Computed values

- Si vacancy near the interface of SiO$_{2}$ on the (0001) and (000-1) faces of 4H-SiC, SiO$_{2}$ on Si-face 4H-SiC(0001), interface 1, 3.2 Å deep in the 4H-SiC, site with 4 C neighbours: HSE (remark: one site in one model; the defect moves or rebonds away from this site; this method missed its lab check) thermodynamic transition level ε(+2/+1) relative to the 4H-SiC valence band maximum 1.16 eV, depth of the +2/+1 charge transition level below the conduction band edge of 4H-SiC 1.98 eV, trap energy E$_{T}$ − E$_{V}$ for the +2/+1 transition, with respect to the a-SiO$_{2}$ valence band 3.29 eV, thermodynamic transition level (+2/+1), energy below the conduction band minimum of amorphous SiO$_{2}$ 4.18 eV, thermodynamic transition level ε(+1/-1) relative to the 4H-SiC valence band maximum 1.87 eV, depth of the +1/-1 charge transition level below the conduction band edge of 4H-SiC 1.26 eV